With r2SCAN, we obtain for a Zn atom (bonded to 4 O; 3.67 Å from the defect) at an O vacancy (charge +2; the missing O was bonded to 1 Ga and 2 Zn; nearest metals Zn at 2.3 Å, Zn at 3.0 Å, Ga at 3.4 Å, Zn at 3.5 Å and Ga at 3.6 Å) in InGaZnO4 in the amorphous phase (remark: such values missed their lab check; a learned potential made the glass; includes a lasting rearrangement of the glass; the sign means little, as η is near 1) a ⁶⁷Zn quadrupole coupling C_Q (eQV_zz/h) of 42.0 MHz and a quadrupolar asymmetry of 0.93.